DFT results

monoclinic K₂AsGeH in P2₁/m, monoclinic / rev-vdW-DF2 / volume 25.6 Å³ per atom
trigonal Zr₂Hf₂S₇Se in P3m1, trigonal, uniaxially strained by -1% along [0001] / mTASK / hole mass (harmonic mean over directions) 0.372 m_e